First-principles data

Calculations on SrPdH2 in R-3m with r²SCAN yield a hole mass (harmonic mean over directions) of 0.371 m_e.
With LDA, we obtain for MgZnCdSnSe4 in I-4, No. 82 a hole mass (harmonic mean over directions) of 0.932 m_e.
Calculations on CsZnP in P-6m2, No. 187 with MS1 yield a hole mass (harmonic mean over directions) of 0.249 m_e.
With r²SCAN, we obtain for MgCd3Sn2O8 in R-3m, No. 166 (remark: doubtful) a hole mass (harmonic mean over directions) of 2.281 m_e.
Calculations on ZnTlAlS3Te in P1, No. 1 with r2SCAN+rVV10 yield a hole mass (harmonic mean over directions) of 0.314 m_e.
Calculations on CsZn2BO3Cl2 in R32, No. 155 with rSCAN yield a hole mass (harmonic mean over directions) of 2.001 m_e.
With r2SCAN+SOC, we obtain for Na2CuSbS4 in I-42m, No. 121 (remark: doubtful) a hole mass (harmonic mean over directions) of 0.992 m_e.
Calculations on CaGeBr4 in C2/m with r2SCAN+rVV10 yield a hole mass (harmonic mean over directions) of 1.018 m_e.
With HSE12s, we obtain for BaY2O4 in Cmcm (remark: doubtful) a hole mass (harmonic mean over directions) of 2.392 m_e.
With r2SCAN+D3(BJ), we obtain for Cu2Ga4As2SeS3 in C2, No. 5 a hole mass (harmonic mean over directions) of 0.249 m_e and an energy of mixing from CuGa2AsSe2 and CuGa2AsS2 in the I-4m2 structure of 0.604 meV/atom.
With PBEsol, we obtain for SrB2C2 in I4/mcm, No. 140 (remark: doubtful: the gap is so narrow that the bands may be inverted) a hole mass (harmonic mean over directions) of 0.516 m_e.
Calculations on MgCd2Zn3S6 in P3m1, No. 156 with mBEEF yield a hole mass (harmonic mean over directions) of 0.667 m_e.
With SCAN, we obtain for BeCuAuSiSe4 in I-4, No. 82 a hole mass (harmonic mean over directions) of 0.235 m_e.
With v2-sregTM, we obtain for Al2PBi in I-42d, No. 122 a hole mass (harmonic mean over directions) of 0.254 m_e.
With HISS, we obtain for BaSrAsI in R3m, No. 160 (remark: doubtful) a hole mass (harmonic mean over directions) of 0.841 m_e.
Calculations on MgCdZnS3 in R3m, No. 160 with LMBJ yield a hole mass (harmonic mean over directions) of 0.742 m_e.